Q: What does PBEsol+SOC give for In1 Ir4 Tl1 U4 (space group P4/m)?
A: The net spin moment is 0.21 Bohr magnetons per atom.

Task: estimate the DFT (r2SCAN) result for B2 Co1 Fe3 (space group Fmm2).
Answer: net spin moment 1.39 Bohr magnetons per atom